compound & space group & case & functional & mean distance to the nearest neighbour [Å] & distance between the film's outermost nuclei [Å] & shortest distance between two atoms [Å] \\
\hline
AlNiCoTi (110) & P4mm, tetragonal & 4.1 Å film & PBEsol & 2.394 & 2.408 & 2.335 \\